First-principles data

1. Ge2SbAsF10 (#1): r2SCAN+rVV10 (remark: doubtful: the cell and its end members may not have kept one structure) E_mix (ref. GeSbF5 and GeAsF5, both P1) 4.677 meV/atom